First-principles data

compound, space group, case, functional, remark, result
MoSiSb, P4/nmm, -, SCAN, -, calculated energy band gap 0.00 eV
PdPt₂Cr, P4/mmm, -, DFT (r2SCAN), -, net magnetic moment μ 0.74 μB/atom
InSnCu₂Au₂, I4mm, -, hybrid DFT (HSE06), -, atomic volume 18.1 A^3/atom
Ni₃MnS₄, P-43m, "(110) in-plane biaxial strain of -2.25%, no out-of-plane cell relaxation", DFT-PBEsol, without LO-TO splitting, highest optical phonon frequency at Γ 450 cm^-1